DFT results

[RPBE on rescaled rev-vdW-DF2 geometries] substitutional In on one Si site 4.4 Å below the Si-terminated C54-TiSi₂(111) surface, indexed with a < b < c (remark: the same calculation in rev-vdW-DF2 missed its lab check on pure metals; the clean surface is partly reconstructed): substitution energy of In for Si (In referenced to gas-phase InH₃ minus 3/2 H₂, Si to solid Si) = 0.04 eV
[PBEsol on rescaled r²SCAN geometries] tantalum nitride TaN in P-6m2, oxygen in an interstitial position (Oᵢ), 1 bar O₂ atmosphere, in the absence of compound formation (remark: not checked against measurements): base-10 logarithm of the solid solubility of oxygen at 100 °C in atoms per matrix atom = -10.6, base-10 logarithm of the solid solubility of oxygen at 400 °C in atoms per matrix atom = -8.3, base-10 logarithm of the solid solubility of oxygen at 800 °C in atoms per matrix atom = -7.2
[CCSD(T)//ωB97X-D3(BJ)] protonolysis reaction SiF₄(g) + HI(g) → SiF₃I(g) + HF(g): ΔH of reaction at 298 K = 86.1 kJ mol⁻¹
[HISS] β-Si₃N₄ in P6₃/m, gold substituting for silicon (Au_Si), M_tot = 1 μ_B at q = 0, M_tot = 0 μ_B at q = -1 (remark: the spin is unsure; this method missed its lab check): (1-/0) level relative to the valence band maximum = 1.59 eV, (1-/0) level's depth below the conduction band minimum = 5.03 eV
[PBEsol on r²SCAN+rVV10 geometries] perovskite SrSnO3, (001) film at +2% biaxial strain, space group Pnma, pseudocubic axes a ≤ b (remark: not checked against measurements): mean Z*aa(Sr) = 2.55 e, mean strontium dynamical effective charge along the b axis = 2.55 e, mean cc component of the Born effective charge tensor of Sr = 2.47 e, mean Z*aa(Sn) = 4.34 e, mean tin dynamical effective charge along the b axis = 4.34 e, mean cc component of the Born effective charge tensor of Sn = 4.23 e
[RPBE//r²SCAN+rVV10] H-terminated 4H-SiC(0001) (one H per surface Si atom), etch step (*C)SiH3 + H(g) → *CH + SiH3(g) (H• breaking the last Si-C back bond, from the C side; once the site has reacted with 2 H2), periodic slab with a lateral area of 0.98 nm² (remark: not checked against measurements; may include the relief of strain in an etched pit; on the hexagonally stacked one of this polytype's two terraces): ΔE (separated reactants → separated products) = -2.64 eV
[LAK on r²SCAN geometries] amorphous In-Ga-O with In:Ga = 1:1, Ga atom (bonded to 5 O at 1.87 to 2.06 Å), melt-quench model no. 1, without defects (remark: such values missed their lab check; a learned potential made the glass): NQCC C_Q for Ga-71 = 14.0 MHz
[scalar-relativistic r²SCAN] an isolated pair of neutral In and Cs atoms, lowest electronic state found, the interaction energy over the bare nuclei's repulsion (remark: not checked against measurements): Coulomb screening factor for atoms 0.35 Å apart = 0.0875, Coulomb screening factor for atoms 0.4 Å apart = 0.0700, Coulomb screening factor for atoms 0.45 Å apart = 0.0569, Coulomb screening factor for atoms 0.5 Å apart = 0.0467, Coulomb screening factor for atoms 0.6 Å apart = 0.0315, Coulomb screening factor for atoms 0.7 Å apart = 0.0217
[LDA] rutile TiO2 with 1 Al for Ti and 1 Ta for Ti in 8 formula units, lowest arrangement found, (101) film clamped to the lattice of IrO2, space group P1, the ideal rutile cell's axes (remark: not checked against measurements; for one orientation of the dopants; undoped rutile TiO2 comes out much too soft; includes local shifts around the defects): average Ti polar off-centering along a = 0.016 Å, site-averaged Ti polar displacement δb = 0.015 Å, mean polar displacement Δ_Ti along c = 0.033 Å, ionic polarization calculated from formal charges = 6.7 μC cm⁻²
[PBE0-D3(BJ)//ωB97X-D3(BJ)] the gas-phase ion-pair formation e⁻ + Hf(NMe2)3(OH) → Hf(NMe2)2(OH)⁺ + NMe2⁻ + e⁻ (remark: not checked against measurements): thermochemical threshold Eth(0 K) = 9.09 eV
[LAK + Landauer transport] Zn at the grain boundary of a Σ5 (001) twist bicrystal of fcc Cu, substitutional solute on the Cu site, 1.56 atoms nm⁻² (remark: the same calculation in r2SCAN missed its lab check on pure metals' clean boundaries; may not be converged): ΔγGB (specific resistance change from the clean GB) = 0.001 fΩ m², Sharvin-corrected specific resistance = 0.158 fΩ m², average reflection probability R = 14.8 %, area-normalized Landauer conductance = 0.9401 ×10¹⁵ S/m²
[ωB97M-V//ωB97X-D3(BJ)] removal of one neutral oxygen atom from gaseous Ti(O)H⁻ to leave TiH⁻ (remark: not checked against measurements): dissociation energy at 0 K = 7.27 eV
[DD-PBE0] substitutional chlorine impurity (Cl_O) in an amorphous oxide of In and Zn in the atomic ratio 1:2, mean of the values at the individual sites (remark: a learned potential made the glass; not checked against measurements; the sites that gave a value needn't be typical): incorporation energy of ½Cl₂ into the O vacancy (initial charge 0, final charge +1, Fermi energy at the CBM, negative if exothermic) = -1.38 eV, incorporation energy of ½Cl₂ into the O vacancy (initial charge +2, final charge +1, Fermi energy at the CBM, negative if exothermic) = -1.94 eV
[r²SCAN ΔSCF on r²SCAN+rVV10 geometries] bare Mo(110) surface, C atom (bonded to 3 H and C; C-C 1.53 Å) of intact adsorbed ZnEt2, θ = 0.89 nm⁻² (remark: not checked against measurements; at best metastable, as a reacted form is lower; a charge-transfer final state, so the main line may lie higher): C 1s XPS chemical shift from C bound to 3 H and one C in gas-phase Zn(C2H5)2, with the work function of the surface before adsorption added = -1.36 eV, final-state (screening) part of the C 1s shift (relative to C bonded to 3 H and C in gaseous ZnEt2, after adding the adsorbate-free surface's work function) = -1.93 eV
[ωB97X-D3(BJ)] gaseous Hf(O)H2⁻, doublet, anion of: dihydridooxohafnium: Hf partial atomic charge (Hirshfeld) = 0.09 e, O partial atomic charge (Hirshfeld) = -0.58 e, q_Hirshfeld per H atom = -0.25 e, Hirshfeld spin density on Hf = 0.96, Hirshfeld spin density on O = 0.00, Hirshfeld spin density on each hydrogen atom = 0.02
[r²SCAN+rVV10 with HSE06 band edges] 2H-WSe₂, chromium in an interstitial position (Crᵢ), chemical potentials referenced to the elemental phases (remark: a lower state may be missing; not checked against measurements): formation energy for EF in the middle of the band gap = 1.96 eV, ground-state defect charge for EF − EV = Eg/2 = 1 e
[scalar-relativistic Hartree-Fock] technetium–gold neutral-atom pair in isolation, lowest-energy state found, with respect to the isolated atoms (remark: not checked against measurements): E_int at R = 0.9 Å = 429.2 eV, E_int at R = 1 Å = 263.3 eV, E_int at R = 1.1 Å = 165.1 eV, E_int at R = 1.2 Å = 105.8 eV, E_int at R = 1.3 Å = 69.21 eV, E_int at R = 1.4 Å = 46.54 eV
[HSE06 on r²SCAN geometries] amorphous In-Ga-Zn oxide (In:Ga:Zn = 2:1:2), O atom (bonded to 2 In and 1 Ga; 2.59 Å from the defect) at interstitial H (charge -1; as a hydroxyl; nearest metals Zn at 2.6 Å, In at 2.7 Å, In at 2.7 Å, In at 2.8 Å and Zn at 3.0 Å) (remark: such values missed their lab check; a learned potential made the glass; metals trap two of the electrons, and in HSE06 such forms are almost never as stable as charge +1; includes a lasting rearrangement of the glass): NQCC C_Q for ¹⁷O = 5.44 MHz
[scalar-relativistic ωB97M-V] carbon–yttrium neutral-atom pair in isolation, lowest-energy state found, with respect to the isolated atoms (remark: not checked against measurements): E_int at R = 0.4 Å = 969.1 eV, E_int at R = 0.45 Å = 702.0 eV, E_int at R = 0.5 Å = 521.7 eV, E_int at R = 0.6 Å = 305.1 eV, E_int at R = 0.7 Å = 183.9 eV, E_int at R = 0.8 Å = 109.8 eV
[transition-state theory on HSE06-D3(BJ)//r²SCAN+rVV10] a-SiO₂ in the dried state (surface concentration of free OH: 1.4/nm²) with Si sites that are strained and exposed, reaction RuO4 → RuO4* (with its Ru=O added across a bond of the surface's Si, which opens), supercell area 1.45 nm², p_gas = 10 Pa (remark: r2SCAN+rVV10 missed its lab check on sticking probabilities; no saddle was found; one patch of a glass that a learned potential made; the slab has a lower form): log10 of forward reaction events per site per second at 250 °C, disregarding the reverse reaction = 4.3
[r²SCAN] cobalt silicide CoSi in P2₁3, free-standing (111) nanofilm (thickness 0.51 nm), 8 atomic planes, top and bottom surfaces differ, upper one terminated by Co and cut 0.71 Å above the nearest underlying Si plane (remark: this method missed its lab check on elements' work functions; magnetic here, unlike the bulk, perhaps spuriously): WF (avg. of top and bottom faces) = 4.85 eV
[rev-vdW-DF2] amorphous Al₂O₃ with 7.2 OH/nm², band of the O-H stretch of OH bonded to two Al (the highest in wavenumber of 3 such; one mode per cell), lateral cell size 1.1 nm² (remark: such values missed their lab check in r2SCAN+rVV10; one small patch, and a learned potential made the glass): harmonic wavenumber = 3741 cm⁻¹
[HSE06] O vacancy near the interface of orthorhombic Hf₀.₅Zr₀.₅O₂(100) on amorphous SiO₂, d = 5.9 Å from interface 1 into the orthorhombic Hf₀.₅Zr₀.₅O₂ layer, nearest neighbours 1 Hf, 2 Zr (remark: one site in one model; this method missed its lab check): ε(+2/+1) − E_VBM (orthorhombic Hf₀.₅Zr₀.₅O₂) = 3.64 eV, transition level below conduction band of orthorhombic Hf0.5Zr0.5O2 (+2/+1) = 1.93 eV, ε(+2/+1) − E_VBM, a-SiO₂ = 4.29 eV, conduction band minimum of amorphous SiO₂ minus the (+2/+1) charge transition level = 3.18 eV, ε(+1/0) − E_VBM (orthorhombic Hf₀.₅Zr₀.₅O₂) = 4.08 eV, transition level below conduction band of orthorhombic Hf0.5Zr0.5O2 (+1/0) = 1.49 eV
[r²SCAN+rVV10] isolated W adatom on W(110) with in-surface Ge at a concentration of 1/4 ML (remark: the added element's arrangement is assumed): d_min(adatom–W) at the saddle point of the lowest-energy hopping path = 2.33 Å, height above the topmost atom of the clean surface at the saddle point of the lowest-barrier hop = 1.39 Å, Bader charge at the transition state of the lowest-barrier hop = -0.03 e, magnitude of the Hirshfeld atomic spin population N↑ − N↓ of the adatom at the easiest hop's saddle point = 0.00 μ_B
[r²SCAN] ordered Ge₀.₂₅Si₀.₇₅ in P-4m2, lithium substituting for germanium (Li_Ge), chemically ordered alloy (remark: may be far off, from a poor partition): QTAIM charge of the Li atom with the defect in the -2 charge state = 0.81 e
[RPBE//rev-vdW-DF2] surface decomposition of Al(CH₃)₂BrCl* to Al(CH₃)₂Cl* + Br* on the Al termination of Al₃Ti(110): Ea from the adsorbed reactant = 0.60 eV
[RPBE//rev-vdW-DF2] Rh(CH₂CHCCH₂)* → Rh* + CH₂CHCCH₂* on the Rh(211) surface: Ea from the adsorbed reactant = 0.68 eV
[DLPNO-CCSD(T)/CBS//B3LYP-D4 plus ωB97M-V/SMD solvation] the aqueous reaction H3PO4 + Ga(OH)2(SbH2)(H2O) → P(O)(OH)2(OGa(OH)2(H2O)) + SbH3, undissociated molecules at 1 mol/L in pure water, no explicit solvent (remark: checked against only a few measurements): reaction free energy at 25 °C = -32.3 kJ mol⁻¹
[r²SCAN] WSi2 in I4/mmm, Mg migration by the vacancy mechanism, on Si's site, paired with a vacancy of Si (remark: not checked against measurements; activation energies built on it missed their lab check): activation energy for migration within the (001) plane = 0.77 eV, upper-bound activation energy for migration in three dimensions = 2.18 eV, energy of the highest solute–vacancy exchange transition state above the lowest-energy solute–vacancy pair = 0.42 eV
[HSE06-D3(BJ)//r²SCAN+rVV10] fluorinated wurtzite ZnO(10-10) with 11.9 F/nm², ligand transfer F* + NbCl5 → Cl* + NbFCl4, which hands Cl to a top Zn atom (originally bonded to 4 F and 1 O), lateral cell area of 1.34 nm² (remark: r2SCAN+rVV10 missed its lab check on barriers; a higher saddle may lie on the way; a ligand has nearly transferred in the adsorbed state; a lower path may exist; much of the barrier may be the way back from a partly reacted state; the surface is metastable, as it has a lower form): activation energy Ea, referenced to the adsorbed state = 0.21 eV
[transition-state theory on HSE06-D3(BJ)//r²SCAN+rVV10] clean germanium (001) surface with a 2×1 reconstruction, reaction GeH4(g) → GeH3* + H* (dissociative adsorption; GeH3 goes to the Ge atom and H to the Ga atom) at the two atoms of one dimer (bare Ge and bare Ga), 2.56 nm² slab cell (remark: r2SCAN+rVV10 missed its lab check on barriers; a lower path may exist): common logarithm of the barrier-crossing frequency per free site, in s⁻¹, from the gas at 1 Torr and 300 °C = -0.6, common logarithm of the barrier-crossing frequency per free site, in s⁻¹, from the gas at 1 Torr and 400 °C = 0.0, common logarithm of the barrier-crossing frequency per free site, in s⁻¹, from the gas at 1 Torr and 500 °C = 0.4, log10 of the rate constant in s⁻¹ from the adsorbed state at 300 °C = 4.6, log10 of the rate constant in s⁻¹ from the adsorbed state at 400 °C = 5.7, log10 of the rate constant in s⁻¹ from the adsorbed state at 500 °C = 6.5
[r²SCAN] amorphous phase of In-Ga-Zn-O with 1:1:2 cation stoichiometry, O atom (of a hydroxyl; neighbours Zn at 1.95 Å (which has 4 O), Zn at 2.13 Å (4 O), In at 2.22 Å (6 O); H at 0.996 Å; 1.0 Å from the defect) at interstitial H (charge -1; as a hydroxyl; nearest metals Zn at 2.3 Å, Zn at 2.4 Å, In at 2.5 Å, Ga at 2.6 Å and Ga at 2.8 Å) (remark: such values missed their lab check; a learned potential made the glass; it may ionize in a larger cell; metals trap two of the electrons, and in HSE06 such forms are almost never as stable as charge +1): NQCC C_Q for ¹⁷O = -4.38 MHz, quadrupolar asymmetry = 0.52